formula  space group  system  method  remark  result
OH-terminated α-cristobalite SiO2(101) bearing 4.9 single Si–OH groups per square nanometer  -  N atom (in C6H17HfN2S; bonded to 2 C and Hf; one of 2 alike) of the adsorbed product of the step O-Hf(NEtMe)3* + H2S → O-Hf(NEtMe)2(SH)* + HNEtMe (earlier: Hf(NEtMe)4 binds at O-H and loses NEtMe as HNEtMe), coverage 0.61 per nm²  r2SCAN ΔSCF on r2SCAN+rVV10 geometries  not checked against measurements; the product may have lower forms  core-level N 1s binding-energy shift (relative to N bonded to 2 C and Hf in gaseous Hf(NEtMe)4) 0.01 eV; initial-state part of the N 1s shift (relative to N bonded to 2 C and Hf in gaseous Hf(NEtMe)4) 0.57 eV; final-state (screening) part of the N 1s shift (relative to N bonded to 2 C and Hf in gaseous Hf(NEtMe)4) -0.56 eV
single Co adatom on Mn-substituted Mo(110) (Mn in 1/4 of the top layer)  -  -  DFT-PBEsol  the added element's arrangement is assumed  energy change on exchange with a surface atom 0.560 eV
bulk solid CuCl2  C2/m  etch reaction CuCl2(s) + 2 CNCH3(g) → CuCl2(CNCH3)2(g)  rev-vdW-DF2//r2SCAN+rVV10  only r2SCAN+rVV10 has a lab check's verdict  overall reaction energy per atom removed -0.37 eV
(-111)-oriented hydroxylated monoclinic HfO2 with 2.3 terminal and 2.3 bridging OH per nm², after 3.1 per nm² of its OH were swapped for Cl  -  one impact of a neutral 50 eV Ar atom, incident along the normal, aimed at a point 0.1 Å from the highest Hf atom, on a line that passes 1.87 Å from O at the top and 0.10 Å from Hf 1.0 Å below the top, slab at 0 K, depths below the host's highest atom, negative above it  r2SCAN molecular dynamics  the pseudopotentials make the closest collision's repulsion too high; the total energy wasn't well conserved; one trajectory, not a mean  kinetic energy of the projectile (at 0.8 fs) 50.02 eV; kinetic energy of the projectile (at 5 fs) 49.99 eV; kinetic energy of the projectile (at 9.2 fs) 49.73 eV; kinetic energy of the projectile (at 13.4 fs) 48.82 eV; kinetic energy of the projectile (at 17.7 fs) 44.87 eV; kinetic energy of the projectile (at 23.6 fs) 6.09 eV
bulk solid SnF4  I4/mmm  etch reaction SnF4(s) + 2 PEt3(g) → SnF4(PEt3)2(g)  ωB97M-V//r2SCAN+rVV10  only r2SCAN+rVV10 has a lab check's verdict  overall reaction energy per atom removed -0.82 eV
silicon (Si)  -  Au_Si-C_i, net spin 1 μB at charge 0 and 0 μB at charge -1  HISS  the spin is unsure; the same atoms are lower as another defect; may be a broken-symmetry spin state; such barriers missed their lab check, and real ones can be far lower  Marcus capture barrier (electron capture at charge 0) 0.80 eV
NbC  Fm-3m  Ni on C's site, rich limits set by the pure elements or spontaneous vacancies, ignoring other compounds  optB86b-vdW on r2SCAN geometries  not checked against measurements  solution energy (Nb-rich, Ni from bulk Ni) 1.67 eV; solution energy (C-rich, Ni from bulk Ni) 1.79 eV
rhombohedral molybdenum disulfide  -  Ba_Mo defect  r2SCAN+rVV10  this charge state isn't settled  distance from the Ba atom to its nearest neighbour, S (charge 0) 2.69 Å; displacement of the Ba atom from the lattice site (charge 0) 1.19 Å; distance from the Ba atom to its nearest neighbour, S (charge -1) 2.68 Å; displacement of the Ba atom from the lattice site (charge -1) 1.07 Å; distance from the Ba atom to its nearest neighbour, S (charge -2) 2.70 Å; displacement of the Ba atom from the lattice site (charge -2) 0.90 Å
the reaction Ti(CH3)Cl2* → Ti(CH3)Cl* + Cl* on Si-terminated C49-TiSi2(021) (axes a < c < b)  -  -  harmonic transition-state theory on rev-vdW-DF2  this method missed its lab check on barriers; the saddle has no imaginary mode on a rigid slab; the barrier may be far too high, as the path may not begin at the reactant's lowest pose; the saddle is mainly another motion than the bond's breaking  log10 of the backward rate constant in s⁻¹ (300 °C, per site at unit coverages) 4.4
4-layer-thick MoSe2 sheet with an AbA-BcB-CaC-AbA stacking arrangement  -  sites lettered from the bottom, anions in capitals  optB86b-vdW  not checked against measurements; sensitive to the choice of valence shells  interlayer binding energy (per interface) 24.98 meV/Å²
bixbyite indium oxide  No. 206  C_O-H_i, net spin 1 μB at charge +2 and 0 μB at charge +1  HISS  it has rearranged away from the named sites; one charge is never the lowest (negative U); the host also self-traps holes; such values missed their lab check  emission width at 0 K (hole capture at charge +1) 0.48 eV
a-In-Ga-O (cation ratio In:Ga = 1:2)  -  H atom (of a hydroxyl; nearest O at 0.979 and 1.85 Å; its O has In at 2.17 Å (which has 5 O), In at 2.19 Å (6 O)) at an O vacancy holding two H (charge +2; as one H on metal and a hydroxyl; the missing O was bonded to 2 Ga; nearest metals Ga at 1.8 Å, Ga at 2.0 Å, Ga at 2.7 Å, In at 3.3 Å and In at 3.5 Å)  HSE06 on r2SCAN geometries  such values missed their lab check, which had only other elements; a learned potential made the glass  quadrupole coupling C_Q of ²H 0.252 MHz; field-gradient asymmetry η 0.06
Cu_i point defect near the interface of a-Al2O3 on a-InGaZnO4  -  1.2 Å into the amorphous InGaZnO4 from interface 1, bonded to 4 O at charge +3, bonded to 3 O at charge +1  DFT-HSE06  one site in one model; one charge is only metastable; the glass itself may hold the carrier; not converged with the cell's size  transition level above valence band of amorphous InGaZnO4 (+3/+2) -0.07 eV; transition level below conduction band of amorphous InGaZnO4 (+3/+2) 2.69 eV; transition level above valence band of amorphous Al2O3 (+3/+2) -0.47 eV; transition level below conduction band of amorphous Al2O3 (+3/+2) 5.90 eV
reaction intermediate (TiCl4 + SiHCl → Ti(SiHCl2)Cl3, insertion, gas phase)  -  singlet, with both the old and the new bonds, off the path  PW6B95-D3(BJ)//ωB97X-D3(BJ)  not checked against measurements  enthalpy at 298 K relative to the separated reactants -91.6 kJ/mol
the reaction Ni(iPr-dad)2(g) + 3/4 [AlH(CH3)2]2(g) → NiAl(s) + 1/2 Al(CH3)3(g) + 4 CH3CH(CH3)NCH2(g) + 1/2 CH3CCH(g)  -  iPr-dad: 1,4-diisopropyl-1,4-diazabutadiene  ωB97M-V with measured sublimation enthalpies and rev-vdW-DF2's formation energy of the solid  this method missed its lab check  reaction enthalpy at 298 K 0.77 eV
IGZO (InGaZnO4)  No. 10  Hf_In-Zn_Ga, Ga and Zn ordered in rows, charge +1, spin 1/2, on the In site with 6 O at a mean 2.19 Å, about Cs symmetry, nucleus: Zn with 4 O at 1.96 to 1.99 Å, part of the defect, 2.64 Å from the atom with the most spin  r2SCAN on HSE06 geometries  -  quadrupole coupling eQVzz/h of ⁶⁷Zn 4.76 MHz; net spin on the atom (in its Voronoi cell) 0.013 electrons
amorphous mixed oxide of indium, gallium and zinc in the atomic proportions 1:4:1  -  O atom (bonded to 1 In and 2 Ga; 3.43 Å from the defect) at an O vacancy holding one H (charge +1; as H on metal; the missing O was bonded to 3 Ga; nearest metals Ga at 1.8 Å, Ga at 2.0 Å, Ga at 2.5 Å, Ga at 3.4 Å and In at 3.6 Å)  DFT-r2SCAN  not checked against measurements; a learned potential made the glass; without the cell's charged background, about 0.2 eV higher per unit of positive charge; with the core hole its sign may differ  initial-state O 1s binding-energy shift (relative to its element's mean in the defect-free film) 0.09 eV; initial-state O 1s binding-energy shift (relative to the same atom without the defect) 0.02 eV
Al-site Cr at the [1-10] symmetric tilt Σ3 (111) grain boundary in CsCl-type RuAl  -  substituting on the most open Al site, one solute atom per 0.62 nm²  DFT-r2SCAN  not checked against measurements  segregation energy from a substitutional site in bulk RuAl (negative if bound) 0.09 eV
bare Ru(0001)  -  band of the antisymmetric N-H stretch of NH2 bonded to two Ru (one mode per cell) at the reacting site before the step NH2* → NH* + H* (earlier: NH2 is adsorbed alone), 1.0 nm² cell  rev-vdW-DF2  not checked against measurements  infrared intensity (per cell, field normal to the surface) 0.0 km/mol
reaction Co(Me-amd)2* → Co(CH3NC(CH3)NCH2)(Me-amd)* + H* on Co/Si-terminated CoSi(100) precovered with 3.8 I per nm²  -  1.56 nm² cell, Me-amd: N,N'-dimethylacetamidinate  RPBE//rev-vdW-DF2  the barrier may be far too high, as the path may not begin at the reactant's lowest pose; the search may have missed a lower arrangement of the layer  activation barrier from the adsorbed reactant 2.20 eV
SiH4* dissociation to SiH3* + H* over Si-precovered, Si-terminated tetragonal WSi2(112) (14.5 adatoms/nm²)  -  1.24 nm² cell  harmonic transition-state theory on RPBE//rev-vdW-DF2  the surface itself rearranges; the layer rearranges into a lower form than its reference; the search may have missed a lower arrangement of the layer  log10 of the reaction probability per collision from the gas (300 °C) -6.4
8-formula-unit SrZrO3 perovskite supercell with 4 Sn substituted for Zr  -  one quasi-random cell, stress-free, space group P-1, pseudocubic axes a ≤ b ≤ c, single domain at 0 K and fixed strain  DFT-PBEsol  the same calculation in r2SCAN+rVV10 missed its lab check  mean static permittivity 23.8; static permittivity along a 25.2; static permittivity along b 23.3; static permittivity along c 22.9
(Sb, Li) co-doped rutile TiO2 with 3 Sb and 1 Li on Ti sites in 16 formula units  -  lowest arrangement found, stress-free, space group C2, the ideal rutile cell's axes a ≤ b, single domain at 0 K and fixed strain  DFT-PBEsol  the same calculation in r2SCAN+rVV10 missed its lab check; the rutile cell can't hold a distortion that may lower it; its symmetry isn't settled; undoped rutile TiO2 comes out much too soft  permittivity between fields of ±1 MV/cm (along b) 117; polarization induced by 1 MV/cm (along b) 10.27 μC/cm²; energy density stored at 1 MV/cm (along b) 3.43 J/cm³
a-In-Zn-O (cation ratio In:Zn = 1:3)  -  O atom (bonded to 2 In and 2 Zn; 3.35 Å from the defect) at an O vacancy holding one H (charge -1; as H on metal; the missing O was bonded to 2 In and 2 Zn; nearest metals Zn at 2.1 Å, In at 2.2 Å, In at 2.3 Å, Zn at 2.8 Å and Zn at 3.0 Å)  LAK on r2SCAN geometries  such values missed their lab check; a learned potential made the glass; it may ionize in a larger cell; metals trap two of the electrons, and in HSE06 such forms are almost never as stable as charge +1  quadrupole coupling C_Q of ¹⁷O 3.39 MHz